[r2SCAN] KV3O6(SeO3)(TeO3) [P63]: maximum e31,f = 0.21 C/m2, highest thin-film figure of merit for energy harvesting (e31,f²/ε) = 0.5 GPa